Simulation summary

[SevenNet-0 (machine-learned potential)] Hf6C5O (C2/m), (0 1 0) face, 9.8 Å thick: surface energy σ = 3.33 J m⁻²
[PET-OMat-S (machine-learned potential)] In3CuAu2Y2Ca (Amm2), (1 1 0) face, 5.4 Å thick: surface energy σ = 0.98 J m⁻²
[HSEsol] silver cobalt nickel fluoride (AgCo2NiF8) (Cmmm), (1 0 0) face, 9.9 Å thick (remark: not the ground state; doubtful: it includes the strain energy of another functional's geometry): surface energy σ = 0.58 J m⁻²
[DFT-r2SCAN] hafnium gallium nitride (Hf2GaN) (R3m), (11-20) face, 4.8 Å thick: surface energy σ = 1.97 J m⁻²
[SG4] FeSi2 (P4/mmm), (101) surface, 7.1 Å film (remark: doubtful: it includes the strain energy of another functional's geometry): surface energy σ = 2.02 J m⁻²
[DFT-r2SCAN] SrPdNiAl5 intermetallic (Imm2), (1 0 0) face, 10.1 Å thick: surface energy σ = 1.37 J m⁻²
[DFT-HSE06] Y5Au4Al (P4/mmm), (110) surface, 5.0 Å film (remark: doubtful: it includes the strain energy of another functional's geometry): surface energy σ = 1.10 J m⁻²
[r2SCAN+rVV10] barium nickel oxide (BaNiO2) (Cmcm), (1 0 0) face, 14.1 Å thick: surface energy σ = 1.50 J m⁻²
[PBEsol+SOC] molybdenum manganese arsenide (MoMnAs) (F-43m), (1 1 0) face, 5.9 Å thick (remark: doubtful: it includes the strain energy of another functional's geometry): surface energy σ = 2.56 J m⁻²
[DFT-r2SCAN] NiSn2 (Pnma), (010) surface, 8.0 Å film: surface energy σ = 0.83 J m⁻²
[r2SCAN+rVV10] strontium aluminum bismuth oxide (Sr2AlBiO6) (I4/m), (1 0 0) face, 8.3 Å thick: surface energy σ = 1.49 J m⁻²
[DFT-r2SCAN] cesium potassium silver antimonide (CsKAgSb) (Ama2), (1 1 0) face, 12.8 Å thick: surface energy σ = 0.50 J m⁻²